When an H atom (of a hydroxyl; nearest O at 0.968 and 2.80 Å; its O has Zn at 2.00 Å (which has 3 O), Zn at 2.04 Å (5 O)) at interstitial H (charge -1; as a hydroxyl; nearest metals Zn at 2.5 Å, Zn at 2.5 Å, Zn at 3.2 Å, Ga at 3.6 Å and In at 3.6 Å) in low-density a-InGaZnO4 model with ρ = 4.75 g·cm⁻³ is calculated with LAK on r2SCAN geometries (remark: such values missed their lab check, which had only other elements; a learned potential made the glass; metals trap two of the electrons, and in HSE06 such forms are almost never as stable as charge +1), the nuclear quadrupole coupling constant C_Q of ²H is 0.302 MHz and the electric-field-gradient (EFG) asymmetry η is 0.03.
We ran unimolecular rate theory on ωB97M(2)//PBE0-D3(BJ) on gaseous BH2Br (10 Pa in 100 Pa of N2) (remark: the same calculation in ωB97M-V missed its lab check on main-group rates) and found that its log10 of the total rate of unimolecular breakdown in one step, in s⁻¹, at 100 °C is -42.5, its log10 of the total rate of unimolecular breakdown in one step, in s⁻¹, at 200 °C is -31.1, its log10 of the total rate of unimolecular breakdown in one step, in s⁻¹, at 300 °C is -23.7 and its log10 of the total rate of unimolecular breakdown in one step, in s⁻¹, at 400 °C is -18.5.
We ran HSE06 ΔSCF on r2SCAN+rVV10 geometries on a Si atom (bonded to N and 3 C; one of 2 alike) of gaseous (bis(trimethylsilyl)amido)diethylindium (InEt2(hmds)) (isolated molecule) (remark: its lab check passed, but lacked some of these elements) and found that its Si 2p3/2 core ionization energy (vacuum-level reference, calibrated using one measured peak) is 105.48 eV and its EB(Si 2p3/2) − EB(Si 2p3/2 of Si bonded to 4 H in gas-phase SiH4) is -1.62 eV.
We ran HSE06 on the vacancy–In complex (Va_O–In_Hf) in baddeleyite-type hafnium dioxide (charge 0, spin 1/2, on the O site with 3 Hf at a mean 2.08 Å, about C1 symmetry, nucleus: Hf with 6 O at 2.03 to 2.16 Å, 3.86 Å from the atom with the most spin) (remark: this charge is never the stable one) and found that its atomic spin population (Voronoi partitioning) is 0.120 electrons, its local s-channel spin population (PAW-sphere projection) is 0.002 electrons, its atomic p spin population ρp (PAW sphere) is 0.004 electrons and its d-orbital spin population in the atom's PAW sphere is 0.036 electrons.
When the gas-phase dissociative electron attachment e⁻ + Mo(NtBu)Cl2 → Mo(NtBu)Cl + Cl⁻ is calculated with r2SCAN-D4//ωB97X-D3(BJ) (remark: not checked against measurements), the thermodynamic threshold energy at 0 K is 0.69 eV.
When the surface reaction MoCl5_ads → MoCl4_ads + Cl_ads on Mo(110) with 8.0 × 10¹⁴ cm⁻² of preadsorbed Cl (1.12 nm² cell) is calculated with harmonic transition-state theory on r2SCAN+rVV10//rev-vdW-DF2 (remark: the same calculation in rev-vdW-DF2 missed its lab check on clean surfaces' barriers; the layer rearranges into a higher form than its reference, and a lower one may exist; an adsorbed state may be short-lived; the barrier may be too high, as the path starts above the reactants' lowest state; the barrier may be too low, as DFT didn't follow the whole path), the log10 of the forward rate constant in s⁻¹ at 200 °C is 6.8, the log10 of the forward rate constant in s⁻¹ at 300 °C is 7.8, the log10 of the forward rate constant in s⁻¹ at 400 °C is 8.5 and the log10(k_rev/s⁻¹) at 300 °C, per site at unit coverages is 9.1.
We ran LAK on r2SCAN geometries on an O atom (bonded to 2 In and 1 Ga at 1.90 to 2.11 Å) in amorphous 4:2:3 indium-gallium-zinc oxide (defect-free, quenched sample 2) (remark: such values missed their lab check; a learned potential made the glass) and found that its ¹⁷O quadrupole coupling constant (C_Q) is 5.85 MHz.
We ran transition-state theory on rev-vdW-DF2//r2SCAN+rVV10 on aniline adsorbed on α-cristobalite SiO2(101) with 4.9 single silanols per nm² (1.63 nm² cell) (remark: not checked against measurements) and found that its activation energy for molecular desorption from the Arrhenius equation at 250 °C is 0.66 eV, its log10 k_des (k_des in s⁻¹) for desorption of the intact molecule at 150 °C is 9.5, its log10 k_des (k_des in s⁻¹) for desorption of the intact molecule at 250 °C is 11.0, its log10 k_des (k_des in s⁻¹) for desorption of the intact molecule at 350 °C is 12.0 and its log10 k_des (k_des in s⁻¹) for desorption of the intact molecule at 450 °C is 12.7.